{"compound": "ScOBr", "space_group": "Pmmn", "method": "hybrid DFT (HSE06)", "calculated least direct gap [eV]": 4.86}
{"compound": "B2 RhZr", "method": "DFT (r2SCAN)", "density [g/cm³]": 9.13, "energy above competing phases [meV/atom]": 77, "cohesive energy [eV/atom]": 6.36, "states at Fermi level [per eV per atom]": 0.93}
{"compound": "SnAu2Br2F4", "space_group": "Fmmm", "method": "r²SCAN+rVV10", "volume [Å³ per atom]": 20.2}
{"compound": "lutetium oxychloride", "space_group": "R-3m", "method": "hybrid DFT (HSE06)", "volume [Å³ per atom]": 20.1}
{"compound": "SrNi2(PO4)2·2H2O", "space_group": "C2/m", "method": "r²SCAN+U+rVV10", "density [g/cm³]": 4.00}
{"compound": "La2NiO4", "space_group": "I4/mmm", "method": "hybrid DFT (HSE06)", "calculated least direct gap [eV]": 3.10}
{"compound": "Li4Mn2AgSb3", "space_group": "Imm2", "method": "DFT (r2SCAN)", "magnetic moment [μB per atom]": 0.00}
{"compound": "Ca2Hf5O12", "space_group": "P-1", "method": "DFT (r2SCAN)", "calculated band gap [eV]": 4.86}
{"compound": "SnFeCsS3", "space_group": "Fmmm", "method": "r²SCAN+rVV10", "volume [Å³ per atom]": 27.1}
{"compound": "MoSrRa2O6", "space_group": "I4/m", "method": "DFT (r2SCAN)", "density [g/cm³]": 7.45, "cohesive energy [eV/atom]": 5.56}
{"compound": "alpha-MnAs", "space_group": "P63/mmc", "method": "PBEsol+DMFT at 600 K with a fixed double counting", "magnetic ions' share of the states at the poorer edge of the gap by DMFT, taken as 0 if there is no gap or a wide band sets it [%]": 0.0, "mean lasting moment of the Mn atoms by DMFT [μB]": 3.2}
{"compound": "Eu(OH)2·H2O", "space_group": "Pmc21", "method": "DFT-PBE", "volume [Å³ per atom]": 9.7}